DFT results

[DFT-r2SCAN] Ag5Au7 in C2/m: ε2 at 0.5 eV excluding the intraband (Drude) term = 108, ε2 at 0.75 eV excluding the intraband (Drude) term = 29, ε2 at 1 eV excluding the intraband (Drude) term = 12, ε2 at 1.25 eV excluding the intraband (Drude) term = 5.9, ε2 at 1.5 eV excluding the intraband (Drude) term = 3.4, ε2 at 2 eV excluding the intraband (Drude) term = 1.5
[r2SCAN+rVV10] C18H28CoF6O6 in P-1: mean-field ordering temperature = 0.59 K, Weiss temperature = 0.59 K, magnon band width = 0.20 meV